Ta2GaC(0001) [P6_3/mmc]/AlN(0001)A [P6_3mc] was studied in r2SCAN+rVV10, where its minimum interfacial distance equals 2.08 Å and its interfacial dipole energy equals 0.0991 eV.

Within r2SCAN+rVV10, Fd-3m YPt2(111) on F-43m BeS(110), fit 2 is found to have a minimum interfacial distance of 2.25 Å and an interfacial dipole energy of -0.815 eV.